DFT results

## BaSr2Zn3O6 (C2)
r2SCAN results
remark: doubtful
hole effective mass m_h* harmonically averaged over directions: 2.431 m_e

## orthorhombic Zn6TiZr5 (Cmmm), (0 1 0) surface plane, slab thickness = 13.8 Å
LDA results
computed energy gap: 0.0 eV

## Cs2NiAs2 (C2/c), Bi substituting for As, 1 in 12
r2SCAN results
computed largest energy gap near the Fermi level: 0.628 eV
computed occupied-unoccupied gap: 0.628 eV

## hexagonal TaTi2B6 (P6/mmm), C substitutional on B, substitution level 1/18
BEEF-vdW results
remark: doubtful: it includes the strain energy of another functional's geometry
energy of substitution: 2.1 eV